DFT results

We ran PET-OMAD-S (machine-learned potential) on trigonal Sr₆IrO (space group P3̄1m) (-0.8% uniaxial strain parallel to [0001]) and found that its strain energy is 0.397 meV atom⁻¹ and its σ_uniaxial (tensile > 0) is -0.419 GPa.